Compound & Symmetry & Method & Theoretical (BH)_max [kJ/m³] & net spin magnetization [T] \\
\hline
orthorhombic ScMnAl & Amm2 & r²SCAN+SOC & 20 & 0.32 \\